First-principles data

Crystal	Space group	System	Functional	E_vac − E_VBM [eV]
BeZnSi2As4	I-4	(110) surface, ending in ZnSiAs2 over BeSiAs2, from the bulk band edges	DFT (r2SCAN)	5.28
double perovskite strontium magnesium tungstate(100) surface	No. 87	outermost layer O, subsurface O, from the bulk band edges	hybrid DFT (HSE06)	7.29